Simulation summary

With GGA-PBEsol, we obtain for BaTiO3 in the perovskite structure with 2 Bi and 2 Sc substituting for Ba and Ti, respectively, per 8 f.u. (one quasi-random cell, stress-free, space group Cm, pseudocubic axes a ≤ b ≤ c, single domain at 0 K and fixed strain) (remark: the same calculation in r2SCAN+rVV10 missed its lab check; the field probably drives it into or near another form; the cell is polar, so this may be a frozen ferroelectric's response) a permittivity between fields of ±1 MV/cm (along b) of 107, a polarization induced by 1 MV/cm (along b, in the stiffer sense) of 5.39 μC/cm², an energy density stored at 1 MV/cm (along b, in the stiffer sense) of 2.60 J/cm³, a polarization induced by 1 MV/cm (along b, in the softer sense) of 13.46 μC/cm² and an energy density stored at 1 MV/cm (along b, in the softer sense) of 6.43 J/cm³.
With RPBE//r²SCAN+rVV10, we obtain for the reaction O-Ge(OEt)3* + H2O → O-Ge(OH)(OEt)2* + EtOH (co-reactant's ligand exchange; following O-H* + Ge(OEt)4 → O-Ge(OEt)3* + EtOH; the grafted Ge is bonded to one O of the surface) on α-cristobalite SiO2(101) with a single-silanol density of 4.9 nm⁻² (calculated in a cell of 1.63 square nanometers) (remark: r2SCAN+rVV10 missed its lab check on barriers; a higher saddle may lie on the way) an activation barrier (from the adsorbed state) of 1.15 eV, a transition-state energy (relative to the separated reactants) of 0.72 eV, a reverse barrier (from the adsorbed products) of 0.96 eV and an overall barrier (largest rise from any state to a later one, desorption included) of 1.15 eV.
Calculations on Al3Sc in Pm-3m, no. 221 (L1_2 ordered cubic structure, compression along [110] under uniaxial stress (other components relaxed)) with r2SCAN meta-GGA yield a true compressive stress (at 0.8% compressive strain) of 1.64 GPa, a true compressive stress (at 2% compressive strain) of 4.28 GPa, a true compressive stress (at 4% compressive strain) of 9.18 GPa, a true compressive stress (at 6% compressive strain) of 15.2 GPa, a true compressive stress (at 8% compressive strain) of 22.4 GPa and a true compressive stress (at 10% compressive strain) of 30.6 GPa.
With RPBE on r²SCAN geometries, we obtain for migration of the vanadium interstitial in ZrB2 in P6/mmm, no. 191 (remark: not checked against measurements; may not be converged with the cell's size) a solution energy at the highest saddle (against bulk V) of 10.88 eV.
With r²SCAN-D4//ωB97X-D3(BJ), we obtain for the vapor-phase conversion of SiH2I2 and SiCl3 into SiH2I and SiCl3I by an abstraction mechanism a reaction enthalpy at 298 K of 1.0 kJ/mol.
With r²SCAN+rVV10//rev-vdW-DF2, we obtain for the reaction MoHCp2* → MoCp2* + H* on Si-terminated Mo5Si3(110) (remark: this method puts whole depositions too far uphill) a reaction energy (each species adsorbed separately) of -0.57 eV.
Calculations on the reaction step Ta(CH3O)4(NH2)(ad) → Ta(CH3OH)(CH3O)3(NH)(ad) over ε-TaN(10-11) with nitrogen termination with rev-vdW-DF2 (remark: this method missed its lab check; a bond is so stretched that an adsorbate may be little more than its pieces) yield an activation barrier from the adsorbed reactant of 1.29 eV.
Calculations on the band of the O-H stretch of weakly hydrogen-bonded OH bonded to Al (one mode per cell) at the reacting site after the step O-H* + SiMe3(NMe2) → O-SiMe3* + HNMe2 on AlN(10-10) with OH and H coadsorbed one per site on all first-layer Al and N atoms respectively (cell covering 0.9 square nanometres) with r²SCAN+rVV10 (remark: the product may have lower forms) yield a harmonic wavenumber of 3813 cm-1 and a harmonic wavenumber with D in place of H of 2775 cm-1.
With r2SCAN meta-GGA, we obtain for substitutional Ir (IrAu) in Au in Fm-3m, no. 225 (remark: not checked against measurements) a solution energy (against bulk Ir) of 1.28 eV.
With r²SCAN-D4//ωB97X-D3(BJ), we obtain for the reactant complex of the gas-phase abstraction Ir(acac)(CO)2 + F → Ir(CH3C(O)CHC(CH2)O)(CO)2 + HF (doublet; acac: acetylacetonate) (remark: not checked against measurements) an enthalpy at 298 K relative to the separated reactants of -225.0 kJ/mol.
Calculations on MgZnO2 in space group Pmc2₁ with 3.12% Nb substitution on the Zn sublattice, 6.6×10²⁰ cm⁻³ (neutral dopants arranged periodically in an ordered alloy, fixed undoped r2SCAN cell, without spin-orbit interaction) with TASK on r²SCAN geometries (remark: the same calculation in HSE06 missed its lab check) yield a Fermi level above the valence band edge of 4.404 eV, a rise of the absorption edge of 0.630 eV, an optical effective mass of the electrons of 0.473 m_e and a unscreened plasma energy of 1.39 eV.
With G0W0@ωB97X-D3(BJ)//ωB97X-D3(BJ), we obtain for gaseous RhCp(CO)(PF3) (name: carbonyl(cyclopentadienyl)(trifluorophosphine)rhodium) (remark: not checked against measurements) a binding energy of occupied level 1 (counted from the highest, with levels of like energy grouped) of 7.7 eV, a binding energy of occupied level 2 (counted from the highest, with levels of like energy grouped) of 8.5 eV, a binding energy of occupied level 3 (counted from the highest, with levels of like energy grouped) of 9.5 eV, a binding energy of occupied level 4 (counted from the highest, with levels of like energy grouped) of 9.8 eV, a binding energy of occupied level 5 (counted from the highest, with levels of like energy grouped) of 10.5 eV and a binding energy of occupied level 6 (counted from the highest, with levels of like energy grouped) of 10.7 eV.
With r2SCAN meta-GGA, we obtain for an In atom (bonded to 6 O at 2.12 to 2.33 Å) in amorphous In-Ga oxide (In:Ga = 1:1) (defect-free, quenched sample 6) (remark: such values missed their lab check, which had only other elements; a learned potential made the glass; the sign means little, as η is near 1) a quadrupole coupling C_Q of ¹¹⁵In of -154 MHz and a field-gradient asymmetry η of 1.
Calculations on a Zn atom (bonded to 4 O; 3.69 Å from the defect) at an O vacancy (charge 0; the missing O was bonded to 2 In and 1 Zn; nearest metals Zn at 1.2 Å, In at 1.9 Å, In at 2.1 Å, Zn at 3.2 Å and Zn at 3.4 Å) in indium zinc oxide (amorphous, 1 In per 3 Zn) with LAK on r²SCAN geometries (remark: such values missed their lab check; a learned potential made the glass; the sign means little, as η is near 1) yield a quadrupole coupling C_Q of ⁶⁷Zn of -23.8 MHz.
Calculations on the aqueous cleavage of the In-O bond of In(OH)F(H2O)-OIn(OH)2(H2O) (a cluster model of In2O3) by HF2⁻ (3 further explicit waters, etchant at 1 mol/L, a path on which the metal first binds the new group) with ωB97M-V/SMD//B3LYP-D4 (remark: this method missed its lab check; the metal has fewer neighbors than in many solids, so may react far more easily than its film; the metal may hold too few waters; ωB97M-V's barriers on metals are below measured ones; forms with a further bridge, which can be much lower, were left out) yield a gas-phase electronic part of the Gibbs energy barrier at 25 °C of 61.2 kJ/mol, a continuum solvation part of the Gibbs energy barrier at 25 °C of -5.1 kJ/mol, a zero-point part of the Gibbs energy barrier at 25 °C of -7.9 kJ/mol, a thermal enthalpy part of the Gibbs energy barrier at 25 °C of 2.7 kJ/mol and an entropic (-TΔS) part of the Gibbs energy barrier at 25 °C of -8.7 kJ/mol.
With PBE0-D3(BJ)//ωB97X-D3(BJ), we obtain for the gas-phase dissociative electron attachment e⁻ + Co(CO)(NO)(thf) → Co(NO)(thf)⁻ (as loosely held pieces) + CO (thf: tetrahydrofuran) (remark: not checked against measurements) a thermochemical threshold energy at 0 K of 1.31 eV.
Calculations on a C-for-As substitution adjacent to a Si-for-B substitution (CAs–SiB) in cubic BAs in F-43m, no. 216 (charge 0, C3v symmetry, local vibrational mode: the 5th highest of 9, in a phonon gap) with r2SCAN meta-GGA (remark: its lab check passed, but had no case like this) yield an isotope shift of the harmonic wavenumber (¹³C in place of ¹²C at the defect's C) of -1.6 cm-1 and an isotope shift of the harmonic wavenumber (³⁰Si in place of ²⁸Si at the defect's Si) of -2.0 cm-1.
Calculations on a Zn atom (bonded to 4 O; 3.94 Å from the defect) at an O vacancy with one H 3.8 Å away (charge -1; as H on metal; the missing O was bonded to 3 In and 1 Zn; the metals nearest to the vacant site are Zn at 1.8 Å, In at 1.8 Å, In at 2.2 Å, Zn at 2.9 Å and In at 3.2 Å) in amorphous In-Zn oxide (In:Zn = 2:1) with r2SCAN meta-GGA (remark: not checked against measurements; a learned potential made the glass; it may ionize in a larger cell; metals trap two of the electrons, and in HSE06 such forms are almost never as stable as charge +1; without the cell's charged background, about 0.2 eV higher per unit of positive charge; with the core hole its sign may differ) yield an initial-state Zn 1s binding-energy shift (relative to its element's mean in the defect-free film) of 0.40 eV and an initial-state Zn 1s binding-energy shift (relative to the same atom without the defect) of 0.07 eV.
With rev-vdW-DF2, we obtain for solid Cr(C8H11N)(CO)3 (C8H11N has SMILES CN(C)c1ccccc1) (molecular crystal, sp. gr. P-1, Z(primitive) = 4) a mean Cr-C bond length of 2.110 Å, a shortest intermolecular O-H contact of 2.31 Å, a shortest intermolecular C-C contact of 3.21 Å, a shortest intermolecular C-H contact of 2.64 Å and a shortest intermolecular Cr-C contact of 4.26 Å.
Calculations on an Os-for-Sn substitution (OsSn) in rutile SnO2 in P4_2/mnm, no. 136 (total spin moment of 3 μB in the +1 charge state and 2 μB in the 0 charge state) with r²SCAN + one-dimensional multiphonon theory with HSE06 coupling (remark: such values missed their lab check badly, and real capture can be far faster) yield a direct multiphonon capture cross-section at 300 K (electron capture at charge +1) of 2.6e-15 cm².
With RPBE//rev-vdW-DF2, we obtain for dissociation of adsorbed AlI3 into AlI2* and I* on the Al/Ni-terminated (110) surface of NiAl at a Cp precoverage of 3.7 nm⁻² (1.64 nm² of surface per periodic cell) (remark: the barrier may be too high, as the path starts above the reactants' lowest state; the saddle has no imaginary mode on a rigid slab; it binds differently on the clean surface; the clean surface's cell may differ in width; the clean surface's value is doubtful) an energy of the transition state less that on the clean surface, both relative to the gas of 2.44 eV.
Calculations on a surface O atom (bonded to 2 Cu, and to Si of the adsorbate; 0.3 Å above the adsorbate-free surface's top heavy atom) beside reacted SiH3(NiPr2) (split into C6H16NSi (on Cu and O) and H (on Cu)) on clean (111) surface of Cu2O (surface concentration Γ = 0.81 nm⁻²) with r²SCAN on r²SCAN+rVV10 geometries (remark: another termination may be more stable; the surface is metastable, as it has a lower form; includes a rearrangement of the slab; other products may be lower) yield a Bader charge of O (ground state) of -1.44 e and a Bader charge of O (with the core hole, counting its charge) of -0.89 e.
With detailed balance with unit sticking on r²SCAN+rVV10//rev-vdW-DF2, we obtain for (CH3)3CNH2* on Pt(111) (remark: the same calculation in rev-vdW-DF2 missed its lab check on binding energies) a log10 of the desorption rate constant in s⁻¹ (200 °C) of -1.3, a log10 of the desorption rate constant in s⁻¹ (300 °C) of 1.9 and a log10 of the desorption rate constant in s⁻¹ (400 °C) of 4.1.
Calculations on a Se-for-O substitution (SeO) in bixbyite In2O3 (charge +1, spin 1/2, about C1 symmetry, nucleus: In with 5 O at 2.09 to 2.24 Å and 1 Se at 2.90 Å, 2.9 Å from the atom with the most spin) with PBEsol on HSE06 geometries (remark: this charge is never the stable one) yield a net spin on the atom (in its Voronoi cell) of 0.033 electrons.